Computed values

formula	case	method	nearest-neighbour W–As distance, charge state 0 [Å]	displacement of W from the lattice site in charge state 0 [Å]	nearest-neighbour W–As distance, charge state -1 [Å]	displacement of W from the lattice site in charge state -1 [Å]
luzonite-type Ga3AlAs4	tungsten atom occupying a gallium lattice site, alloy with ordered site occupancies	hybrid DFT (HSE06)	2.45	0.01	2.44	0.02